Simulation summary

clean Al(111), reaction WF5* → WF4* + F* (further dissociation; following WF6 → WF5* + F*; the grafted W is bonded to four Al of the surface), surface cell area 1.10 nm² / transition-state theory on r2SCAN+rVV10 (remark: not checked against measurements; the starting surface has a lower form) / log10 of the rate constant of crossing the barrier in s⁻¹ (from the start of the path, 100 °C) 11.9
α-SiO2 (cristobalite) (101) functionalized with 4.9 NH2 groups per nm², etch step (*O)3Si(NH2) + HF(g) + HF(g) → (*O)2SiF(NH2) + *OH + HF(g) (HF breaking the Si-O back bond, with a second HF as the proton's relay), 1.63 nm² supercell / transition-state theory on RPBE//r2SCAN+rVV10 (remark: r2SCAN+rVV10 missed its lab check on barriers; a higher saddle may lie on the way; the products lie above the transition state; the surface is metastable, as it has a lower form; this method's largest rise lies between other states) / log10 of the rate constant of crossing the barrier in s⁻¹ (from the adsorbed state, 25 °C) -16.2 / log10 of the rate constant of crossing the barrier in s⁻¹ (from the adsorbed state, 250 °C) -4.0 / log10 of the rate constant of crossing the barrier in s⁻¹ (from the adsorbed state, 600 °C) 2.4
β-Si3N4(0001) with a mixed termination of 6.0 NH2 nm⁻² and 6.0 NH nm⁻², etch step (*N)2(*NH)Ti(NH2) + HF(g) + H2O(g) → (*N)2(*NH)TiF + H2O(g) + NH3(g) (HF replacing NH2, with H2O as the proton's relay; Ti in place of the reacting Si atom), 1.50 nm² supercell / transition-state theory on HSE06-D3(BJ)//r2SCAN+rVV10 with a ωB97M-V cluster correction (remark: r2SCAN+rVV10 missed its lab check on barriers; a higher saddle may lie on the way; a proton is already shared or passed in the adsorbed state) / log10 of the rate constant of crossing the barrier in s⁻¹ (from the adsorbed state, 25 °C) 5.7 / log10 of the rate constant of crossing the barrier in s⁻¹ (from the adsorbed state, 250 °C) 8.6 / log10 of the rate constant of crossing the barrier in s⁻¹ (from the adsorbed state, 600 °C) 10.3
Si(111), with one H on each top Si atom, etch step (*Si)2SiBr2 → the surface without it + SiBr2(g) (SiBr2 leaving; once the site has reacted with 1 HBr), 1.15 nm² cell / transition-state theory on r2SCAN+rVV10 (remark: this method missed its lab check on barriers; the products lie above the transition state; the saddle may be that of another motion) / log10 of the rate constant of crossing the barrier in s⁻¹ (25 °C) -30.1 / log10 of the rate constant of crossing the barrier in s⁻¹ (250 °C) -10.9 / log10 of the rate constant of crossing the barrier in s⁻¹ (600 °C) -0.6
Si0.5Ge0.5(100) with Si–OH and Ge–H on every dimer, alternating between the two sides of the row, etch step (*Ge)2(*GeH)Si(OH) + HF(g) + H2O(g) → (*Ge)(*GeH)SiF(OH) + *GeH + H2O(g) (HF breaking the Si-Ge back bond, with H2O as the proton's relay), fourfold-coordinated Si, initially 1.66 Å from O and 2.39/2.39/2.46 Å from its Ge neighbors, 2.39 Å bond dissociates, 1.22 nm² simulation cell / transition-state theory on HSE06-D3(BJ)//r2SCAN+rVV10 (remark: r2SCAN+rVV10 missed its lab check on barriers; a lower path may exist; one random arrangement of the alloy) / log10 of the rate constant of crossing the barrier in s⁻¹ (from the adsorbed state, 25 °C) -16.6 / log10 of the rate constant of crossing the barrier in s⁻¹ (from the adsorbed state, 250 °C) -4.2 / log10 of the rate constant of crossing the barrier in s⁻¹ (from the adsorbed state, 600 °C) 2.4
hydroxylated rutile SnO2(110) with 4.7 terminal OH and 4.7 bridging OH per nm², reaction O-Sn(iPr)(NMe2)2* + H2O → O-Sn(iPr)(NMe2)(OH)* + HNMe2 (co-reactant's ligand exchange; following O-H* + Sn(iPr)(NMe2)3 → O-Sn(iPr)(NMe2)2* + HNMe2; the grafted Sn is bonded to one O of the surface), surface cell area 1.29 nm² / transition-state theory on HSE06-D3(BJ)//r2SCAN+rVV10 (remark: r2SCAN+rVV10 missed its lab check on barriers; a lower path may exist; sensitive to the slab's thickness) / log10 of the rate constant of crossing the barrier in s⁻¹ (from the adsorbed state, 300 °C) 8.4 / log10 of the rate constant of crossing the barrier in s⁻¹ (from the adsorbed state, 400 °C) 9.0
non-crystalline Al2O3 with 7.2 F atoms per square nanometre, ligand transfer F* + AlCl3 → Cl* + AlFCl2, which hands Cl to a top Al atom (originally bonded to 2 O and 2 F), surface unit cell of 1.11 nm² / transition-state theory on HSE06-D3(BJ)//r2SCAN+rVV10 (remark: r2SCAN+rVV10 missed its lab check on barriers; one patch of a glass that a learned potential made; the barrier may be largely the molecule's release from another site; the products lie above the transition state; the surface is metastable, as it has a lower form) / log10 of the rate constant of crossing the barrier in s⁻¹ (from the adsorbed state, 150 °C) 0.7 / log10 of the rate constant of crossing the barrier in s⁻¹ (from the adsorbed state, 250 °C) 2.9 / log10 of the rate constant of crossing the barrier in s⁻¹ (from the adsorbed state, 350 °C) 4.4
clean Au(111), reaction N2H4 → NH2* + NH2* (dissociative adsorption), surface cell area 1.16 nm² / transition-state theory on rev-vdW-DF2//r2SCAN+rVV10 (remark: r2SCAN+rVV10 missed its lab check on barriers) / log10 of the rate constant of crossing the barrier in s⁻¹ (from the adsorbed state, 300 °C) 1.3 / log10 of the rate constant of crossing the barrier in s⁻¹ (from the adsorbed state, 400 °C) 3.0
clean Ge(001) 2×1, reaction PH2C(CH3)3(g) → PHC(CH3)3* + H* (dissociative adsorption) at the two atoms of one dimer (bare Ge and bare Ge), surface cell area 2.56 nm² / transition-state theory on RPBE//r2SCAN+rVV10 (remark: r2SCAN+rVV10 missed its lab check on barriers) / log10 of the rate constant of crossing the barrier in s⁻¹ (from the adsorbed state, 300 °C) 6.7 / log10 of the rate constant of crossing the barrier in s⁻¹ (from the adsorbed state, 400 °C) 7.6 / log10 of the rate constant of crossing the barrier in s⁻¹ (from the adsorbed state, 500 °C) 8.3
amorphous Ta2O5 with 4.7 OH groups per square nanometer, reaction O-H* + AlMe2(OiPr) → O-AlMe(OiPr)* + CH4 (first ligand exchange), surface cell area 1.27 nm² / transition-state theory on rev-vdW-DF2//r2SCAN+rVV10 (remark: r2SCAN+rVV10 missed its lab check on barriers; one patch of a glass that a learned potential made) / log10 of the rate constant of crossing the barrier in s⁻¹ (from the adsorbed state, 100 °C) 5.3 / log10 of the rate constant of crossing the barrier in s⁻¹ (from the adsorbed state, 200 °C) 6.6 / log10 of the rate constant of crossing the barrier in s⁻¹ (from the adsorbed state, 300 °C) 7.5 / log10 of the rate constant of crossing the barrier in s⁻¹ (from the adsorbed state, 400 °C) 8.1
a-HfO2 slab with a surface OH concentration of 6.7 per nm², reaction O-AlMeCl* + H2O → O-AlCl(OH)* + CH4 (co-reactant's ligand exchange; following O-H* + AlMe2Cl → O-AlMeCl* + CH4; the grafted Al is bonded to one O and one OH of the surface), 1.19 nm² surface cell / transition-state theory on r2SCAN+rVV10 (remark: this method missed its lab check on barriers; one patch of a glass that a learned potential made; the barrier may be largely the molecule's release from another site) / log10 of the rate constant of crossing the barrier in s⁻¹ (from the adsorbed state, 300 °C) 4.6 / log10 of the rate constant of crossing the barrier in s⁻¹ (from the adsorbed state, 400 °C) 5.7
bare Ta(110), reaction OMe* → H2C=O* + H* (ligand's decomposition on a metal; following MeOH → OMe* + H), 1.23 nm² cell / transition-state theory on rev-vdW-DF2//r2SCAN+rVV10 / log10 of the rate constant of crossing the barrier in s⁻¹ (100 °C) 2.8 / log10 of the rate constant of crossing the barrier in s⁻¹ (200 °C) 4.9 / log10 of the rate constant of crossing the barrier in s⁻¹ (300 °C) 6.2 / log10 of the rate constant of crossing the barrier in s⁻¹ (400 °C) 7.1
a-InGaZnO4 slab with a surface OH concentration of 6.9 per nm², reaction OH* + MeOH → OMe* + H2O (surface group's replacement), 1.16 nm² surface cell / transition-state theory on rev-vdW-DF2//r2SCAN+rVV10 (remark: not checked against measurements; one patch of a glass that a learned potential made; the barrier may be largely the molecule's release from another site; the products lie above the transition state) / log10 of the rate constant of crossing the barrier in s⁻¹ (from the adsorbed state, 300 °C) 6.2 / log10 of the rate constant of crossing the barrier in s⁻¹ (from the adsorbed state, 400 °C) 7.0
hydroxylated In2O3 (bixbyite) (111), 3.4 bridging OH/nm^2, reaction O-H* + O-GaEt2* → (O)2GaEt* + C2H6 (later ligand exchange; following O-H* + GaEt3 → O-GaEt2* + C2H6; the grafted Ga is bonded to one O and one OH of the surface), surface cell area 1.78 nm² / transition-state theory on r2SCAN+rVV10 (remark: this method missed its lab check on barriers; a lower path may exist) / log10 of the rate constant of crossing the barrier in s⁻¹ (100 °C) -9.0 / log10 of the rate constant of crossing the barrier in s⁻¹ (200 °C) -4.2 / log10 of the rate constant of crossing the barrier in s⁻¹ (300 °C) -1.1 / log10 of the rate constant of crossing the barrier in s⁻¹ (400 °C) 1.1
bare Rh(111), reaction Pt(MeCp)Me3 → Pt(MeCp)Me2* + Me* (dissociative adsorption), 0.99 nm² cell / transition-state theory on r2SCAN+rVV10 (remark: this method missed its lab check on barriers; a barrierless path may exist; a lower path may exist; r2SCAN+rVV10's magnetism here may be an artefact) / log10 of the rate constant of crossing the barrier in s⁻¹ (from the adsorbed state, 100 °C) 5.5 / log10 of the rate constant of crossing the barrier in s⁻¹ (from the adsorbed state, 200 °C) 7.0 / log10 of the rate constant of crossing the barrier in s⁻¹ (from the adsorbed state, 300 °C) 8.0 / log10 of the rate constant of crossing the barrier in s⁻¹ (from the adsorbed state, 400 °C) 8.7
hydroxylated β-Ga2O3(010), with 5.8 terminal OH and 5.8 bridging OH per nm², reaction O-GaEt2* + O3 → O-GaEt(CH2CH2-OOOH)* (oxidant's insertion; following O-H* + GaEt3 → O-GaEt2* + C2H6; the grafted Ga is bonded to one O and one OH of the surface), 1.37 nm² cell / transition-state theory on HSE06-D3(BJ)//r2SCAN+rVV10 (remark: not checked against measurements; a higher saddle may lie on the way; a lower path may exist; an electron probably moves on adsorption; one determinant describes ozone poorly; the surface has already gained unpaired spins) / log10 of the rate constant of crossing the barrier in s⁻¹ (from the adsorbed state, 100 °C) -5.0 / log10 of the rate constant of crossing the barrier in s⁻¹ (from the adsorbed state, 200 °C) -1.3 / log10 of the rate constant of crossing the barrier in s⁻¹ (from the adsorbed state, 300 °C) 1.2 / log10 of the rate constant of crossing the barrier in s⁻¹ (from the adsorbed state, 400 °C) 2.9
clean AlN(0001)-(2×2) surface with Al adatoms, reaction B(C2H5)3(g) → B(C2H5)2* + C2H5* (dissociative adsorption; B(C2H5)2 goes to the Al adatom and C2H5 to the Al rest atom) at an adatom and the nearest rest atom (bare Al and bare Al), 1.00 nm² surface cell / transition-state theory on r2SCAN+rVV10 (remark: this method missed its lab check on barriers) / log10 of the rate constant of crossing the barrier in s⁻¹ (from the adsorbed state, 1100 °C) 10.9 / log10 of the rate constant of crossing the barrier in s⁻¹ (from the adsorbed state, 1350 °C) 11.3 / log10 of the rate constant of crossing the barrier in s⁻¹ (from the adsorbed state, 1600 °C) 11.6
pristine GaAs(110) surface, reaction H2O → OH* + H* (dissociative adsorption), surface cell area 1.35 nm² / transition-state theory on RPBE//r2SCAN+rVV10 (remark: r2SCAN+rVV10 missed its lab check on barriers) / log10 of the rate constant of crossing the barrier in s⁻¹ (from the adsorbed state, 300 °C) 1.9 / log10 of the rate constant of crossing the barrier in s⁻¹ (from the adsorbed state, 400 °C) 3.6
hydroxylated monoclinic ZrO2 (-111) with a bridging OH density of 4.5 nm⁻², reaction O-H* + AlMe2(OiPr) → O-AlMe(OiPr)* + CH4 (first ligand exchange), 1.33 nm² surface cell / transition-state theory on rev-vdW-DF2//r2SCAN+rVV10 (remark: r2SCAN+rVV10 missed its lab check on barriers) / log10 of the rate constant of crossing the barrier in s⁻¹ (from the adsorbed state, 100 °C) 6.3 / log10 of the rate constant of crossing the barrier in s⁻¹ (from the adsorbed state, 200 °C) 7.7 / log10 of the rate constant of crossing the barrier in s⁻¹ (from the adsorbed state, 300 °C) 8.7 / log10 of the rate constant of crossing the barrier in s⁻¹ (from the adsorbed state, 400 °C) 9.4
otherwise uncovered (10-10) surface of GaN, reaction H* + H* → H2(g) (recombinative desorption) at two bonded surface atoms (Sc-H and N-H), surface cell area 1.32 nm² / transition-state theory on r2SCAN+rVV10 (remark: this method missed its lab check on barriers) / log10 of the rate constant of crossing the barrier in s⁻¹ (700 °C) 8.8 / log10 of the rate constant of crossing the barrier in s⁻¹ (900 °C) 9.5 / log10 of the rate constant of crossing the barrier in s⁻¹ (1100 °C) 9.9
clean wurtzite ZnO(10-10) surface, reaction SiH2(NEt2)2 → SiH2(NEt2)* + NEt2* (dissociative adsorption), surface cell area 1.34 nm² / transition-state theory on r2SCAN+rVV10 (remark: this method missed its lab check on barriers; a higher saddle may lie on the way; crowded by its periodic images; the saddle may be that of another motion) / log10 of the rate constant of crossing the barrier in s⁻¹ (from the adsorbed state, 100 °C) -1.0 / log10 of the rate constant of crossing the barrier in s⁻¹ (from the adsorbed state, 200 °C) 2.0 / log10 of the rate constant of crossing the barrier in s⁻¹ (from the adsorbed state, 300 °C) 4.0 / log10 of the rate constant of crossing the barrier in s⁻¹ (from the adsorbed state, 400 °C) 5.3
clean Cu(111), reaction F* + SiMe3* → SiMe3F (ligand's removal by a reducing agent's fragment; following SiMe3F → SiMe3* + F*; the grafted Si is bonded to three Cu of the surface), surface cell area 0.88 nm² / transition-state theory on rev-vdW-DF2//r2SCAN+rVV10 (remark: not checked against measurements) / log10 of the rate constant of crossing the barrier in s⁻¹ (100 °C) 4.8 / log10 of the rate constant of crossing the barrier in s⁻¹ (200 °C) 6.6 / log10 of the rate constant of crossing the barrier in s⁻¹ (300 °C) 7.7 / log10 of the rate constant of crossing the barrier in s⁻¹ (400 °C) 8.6
hydroxylated (0001) slab of hexagonal La2O3 bearing 10.0 OH per square nanometer of surface, reaction O-Ta(NtBu)(NEt2)2* + H2O → O-Ta(NtBu)(NEt2)(OH)* + HNEt2 (co-reactant's ligand exchange; following O-H* + Ta(NtBu)(NEt2)3 → O-Ta(NtBu)(NEt2)2* + HNEt2; the grafted Ta is bonded to one O and one OH of the surface), surface cell area 1.20 nm² / transition-state theory on RPBE//r2SCAN+rVV10 (remark: r2SCAN+rVV10 missed its lab check on barriers; the barrier may be largely the molecule's release from another site) / log10 of the rate constant of crossing the barrier in s⁻¹ (from the adsorbed state, 100 °C) 8.1